Computed values

GGA-PBEsol gives the band of the wag of CH2 bonded to two C (mixed with the C-C stretch of CH2 bonded to two C; C-C stretch of CH bonded to two C and Ru; the lower in wavenumber of 2 such; one mode per cell) at the reacting site after the step Ru(chd)(CO)3 → Ru(chd)(CO)2* + CO (chd = 1,3-cyclohexadiene) on β-Si3N4(0001) functionalized with NH2 at 6.0/nm² and NH at 6.0/nm² (supercell cross-section 1.5 nm²) (remark: not checked against measurements; the product may have lower forms) an out-of-plane IR intensity per cell of 0.9 km/mol. r²SCAN+rVV10 gives the band of the antisymmetric N-C stretch of CH3 bonded to N (mixed with the rock of CH3 bonded to N; the higher in wavenumber of 2 such; one mode per cell) at the reacting site after the step SiMe3* → SiMe2* + Me* (earlier: SiMe3(NMe2) dissociates at its bond to NMe2) on bare Ir(111) (1.0 nm² cell) (remark: not checked against measurements; the product may have lower forms) an out-of-plane IR intensity per cell of 0.0 km/mol. GGA-PBEsol predicts that the band of the O-H stretch of hydrogen-bonded OH bonded to two Hf (one mode per cell) at the reacting site before the step O-H* + GaEt3 → O-GaEt2* + C2H6 on hydroxylated (-111)-oriented monoclinic HfO2 surface with 2.3 × 10¹⁴ terminal and 2.3 × 10¹⁴ bridging OH per cm² (supercell cross-section 1.3 nm²) (remark: not checked against measurements) has an out-of-plane IR intensity per cell of 47 km/mol. GGA-PBEsol predicts that the band of the symmetric Mo-Si stretch of SiH bonded to three Mo (one mode per cell) at the reacting site before the step SiH3* → SiH2* + H* (earlier: SiH4 dissociates at its bond to H) on Mo(110) with no preadsorbed species (supercell cross-section 1.1 nm²) (remark: not checked against measurements) has an out-of-plane IR intensity per cell of 2.7 km/mol.